1. monoclinic In2Sr2BaSb4 (space group C2/m): r²SCAN+rVV10 heat of formation -0.9 eV atom⁻¹
2. hexagonal Zn5Na (space group P6/mmm): r2SCAN heat of formation -0.1 eV atom⁻¹
3. γ-iron: r2SCAN heat of formation 0.1 eV atom⁻¹
4. orthorhombic Hf3SiN (space group Cmcm): r2SCAN heat of formation -1.2 eV atom⁻¹
5. monoclinic GaRh6Co (space group C2/m): r2SCAN heat of formation -0.2 eV atom⁻¹
6. orthorhombic Fe4Te3Se (space group Cmm2): r²SCAN+rVV10 heat of formation -0.2 eV atom⁻¹
7. orthorhombic Au5Sr6 (space group Immm): r2SCAN heat of formation -0.7 eV atom⁻¹
8. RbLiAg2Br4 (space group I222): r²SCAN+rVV10 heat of formation -1.1 eV atom⁻¹
9. Rb2NaPuO4 (space group P2/m): r²SCAN+U heat of formation -2.3 eV atom⁻¹
10. triclinic Mn3F8·12H2O (space group P-1): r²SCAN+U+rVV10 heat of formation -1.5 eV atom⁻¹
11. Mg2Rh5GaB2 (space group P4/mbm): r2SCAN heat of formation -0.7 eV atom⁻¹
12. tetragonal Al2Zn2La (space group P4/nmm): r2SCAN heat of formation -0.5 eV atom⁻¹
13. monoclinic C2H10GaN (space group C2/c): r²SCAN+rVV10 heat of formation -0.1 eV atom⁻¹
14. orthorhombic ScSr2GeSe5 (space group Cmc2_1): r²SCAN+rVV10 heat of formation -1.7 eV atom⁻¹
15. Hf2NiC (space group Cmcm): r2SCAN heat of formation -0.8 eV atom⁻¹
16. rhombohedral Sn7In2Ba3 (space group R-3m): r2SCAN heat of formation -0.4 eV atom⁻¹
17. monoclinic CaN2F2 (space group C2/m): r²SCAN+rVV10 heat of formation -2.5 eV atom⁻¹
18. monoclinic RuI3Br (space group P2_1/m): r²SCAN+rVV10 heat of formation -0.2 eV atom⁻¹
19. tetragonal MnSr3O5 (space group I4/mcm): r²SCAN+U heat of formation -2.7 eV atom⁻¹
20. orthorhombic CaSeO4 (calcium selenate) (space group Cmcm): r2SCAN heat of formation -1.8 eV atom⁻¹ [experimental value: CaSeO4 (phase not stated): formation enthalpy -1112.1 kJ/mol (powder, 298 K, solution calorimetry)]
21. orthorhombic AlPd9La2 (space group Cmmm): r2SCAN heat of formation -0.7 eV atom⁻¹
22. monoclinic Cr3Ti2Si4 (space group P2_1/c): r2SCAN heat of formation -0.5 eV atom⁻¹
23. tetragonal Pt12Ni3Cr (space group P4/mmm): r2SCAN heat of formation -0.2 eV atom⁻¹
24. hexagonal BaKAs (space group P6_3/mmc): r²SCAN+rVV10 heat of formation -1.0 eV atom⁻¹
25. monoclinic CoAcCsO4 (space group P2_1/m): r²SCAN+U heat of formation -2.1 eV atom⁻¹
26. LiAc2IrO6 (space group R-3): r2SCAN heat of formation -2.6 eV atom⁻¹
27. tetragonal In3YLa2 (space group P4/mmm): r2SCAN heat of formation -0.6 eV atom⁻¹
28. orthorhombic SnMn2S4 (space group Imma): r2SCAN heat of formation -0.8 eV atom⁻¹
29. rhombohedral Sn6In12Mg (space group R-3): r2SCAN heat of formation 0.1 eV atom⁻¹
30. tetragonal Zn5AuCu4 (space group P4/mmm): r2SCAN heat of formation -0.1 eV atom⁻¹
31. InNb4S8 (space group F-43m): r2SCAN heat of formation -1.2 eV atom⁻¹
32. orthorhombic Al3Ir2NiHf2Sc (space group Amm2): r2SCAN heat of formation -0.9 eV atom⁻¹